Task: estimate the DFT-PBEsol result for Cr on B's site in cubic BAs (space group F-43m) (neutral, 3 unpaired electrons) (remark: from a small supercell, whose images affect the defect strongly; rough, as an atom is too loosely held to be harmonic).
Answer: force constant k of the Cr–As stretch (4 nearest As atoms) 12.5 eV/Å²